Simulation summary

| Compound | Space group | System | Method | Result |
|---|---|---|---|---|
| AlVO4 (110) surface | No. 63 | 9.1 Å thick | r2SCAN | surface energy 1.53 J/m2 |
| AuSnSb2 (110) surface | No. 122 | 9.0 Å thick | TASK | electron affinity 4.39 eV |